First-principles data

Hf₂TiTe₆ (No. 148), 2D sheet, 2 layers thick
functional: r²SCAN+D3(BJ)
remark: doubtful: the k-mesh, or the interpolation on it, may be too coarse
density of electronic states g(E) within roughly 0.2 eV on either side of the Fermi level: 0.334 states/eV per atom

Ga₇P₃As₃Sb (No. 8), neutral P antisite on the As site (site 2 of 3), 42 atoms per supercell, pure elements as reference
functional: r²SCAN+D3(BJ)-ATM
formation energy E_f: -0.1 eV

Au₂HgO₄ (No. 88)
functional: MACE-MPA-0 (machine-learned potential)
bulk modulus: 86 GPa

MgZn₃O₄ (No. 6)
functional: PBEsol
a-axis length: 5.193 Å
lattice constant b: 3.256 Å
lattice constant c: 5.609 Å
conventional-cell β: 90.00 deg

GaGe₂Sb(110) slab (No. 122), 6.3 Å thick layer
functional: PBEsol
remark: doubtful
density of electronic states g(E) within roughly 0.2 eV on either side of the Fermi level: 0.242 states/eV per atom

PuTe₂ (No. 129)
functional: HSE06
net magnetic moment μ: 1.7 Bohr magnetons per atom

Ti2MnTe6 (P-3m1), neutral Mn interstitial, 36-atom cell, from the pure elements
functional: r²SCAN+rVV10
remark: doubtful: it includes the strain energy of another functional's geometry
formation energy E_f: -0.5 eV

ScZrTaO₆ (No. 102), neutral Ta monovacancy, 36-site supercell
functional: PBEsol
computed maximum bandgap in the neighbourhood of the Fermi energy: 2.162 eV
computed HOMO-LUMO energy gap ΔEHL: 0.209 eV

AgRh₅Se₈ (No. 216), Te-on-Se substitution (next to 4 Rh), with 3.12% tellurium
functional: PBEsol
density of electronic states g(E) within roughly 0.4 eV on either side of the Fermi level: 0.523 states/eV per atom

KRhSe2 (R3m), Mn substituting for Rh, 25% Mn
functional: revTPSS
computed HOMO-LUMO energy gap ΔEHL: 0.000 eV

Al₂PSb (No. 8), Si-on-Al substitution (site 6 of 6), 1/18 substitution
functional: r2SCAN
a-axis length: 13.55 Å
lattice constant b: 4.119 Å
lattice constant c: 11.59 Å
average distance from the dopant site to its 4 nearest neighbors: 2.436 Å
change in average atomic volume: -0.947 %

CuGeO₃, 2D sheet
functional: HSE06
electron affinity (EA): 4.6 eV

Ru₄Rh₃Co₅ (No. 156), Pt-on-Rh substitution (site 1 of 3), with 8.33% platinum
functional: BEEF-vdW
density of electronic states g(E) within roughly 0.4 eV on either side of the Fermi level: 1.219 states/eV per atom
near-EF spin polarization: -6.67 %
net μ_spin per cell: 32.41 Bohr magnetons
maximum atom-resolved spin moment: 1.793 Bohr magnetons

Y4CSn2 (I4/mmm), (100) surface, 11.8 Å film
functional: HISS
WF: 3.3 eV

MgCu₂V₂O₈ (No. 12), Nb-on-vanadium substitution, 1/4 substitution
functional: r2SCAN
remark: not the ground state; doubtful: it includes the strain energy of another functional's geometry
ΔE_sub: -1.1 eV

Zr3MnAl3Si2 (P-62m), neutral Mn-on-Si antisite, 27-atom cell
functional: HSE06
density of electronic states g(E) within roughly 0.4 eV on either side of the Fermi level: 0.354 states/eV per atom

TiW₃N₄(100) slab (No. 44), 7.1 Å thick layer
functional: r2SCAN
⟨dNN⟩: 2.088 Å
geometric slab thickness excluding atomic radii: 5.550 Å
min. internuclear distance: 2.000 Å

K₂PdF₃Br (No. 38)
functional: HSE06
average electron effective mass: 1.26 m₀

double perovskite Sr₂AlTaO₆ (No. 225), Ba-on-Sr substitution, 1/8 substitution
functional: MVS
computed maximum bandgap in the neighbourhood of the Fermi energy: 4.380 eV
computed HOMO-LUMO energy gap ΔEHL: 4.380 eV

TiIr₂Al₈ (No. 71)
functional: HSE06
density of electronic states g(E) within roughly 0.4 eV on either side of the Fermi level: 0.229 states/eV per atom

Ti5Fe4Ga (P4/mmm), neutral Ga vacancy, 40-atom cell
functional: MS-B86bl
density of electronic states g(E) within roughly 0.4 eV on either side of the Fermi level: 0.438 states/eV per atom

FeCoNi₄S₈ (No. 119), N-on-S substitution (next to 1 Co and 3 Ni), 1/16 substitution
functional: r2SCAN
a-axis length: 6.538 Å
lattice constant c: 9.246 Å
average distance from the dopant site to its 4 nearest neighbors: 1.985 Å
change in average atomic volume: -2.600 %

Fe₂Co(101̄0) slab (No. 164), 3.4 Å thick layer
functional: PBEsol
⟨dNN⟩: 2.260 Å
geometric slab thickness excluding atomic radii: 2.326 Å
min. internuclear distance: 2.180 Å

ScRh₂Si (No. 139), neutral Sc monovacancy, 32 atoms per supercell, pure elements as reference
functional: MACE-MPA-0 (machine-learned potential)
remark: doubtful: it relaxed to a cell whose proportions differ from the given one's by over 8%
formation energy E_f: 2.2 eV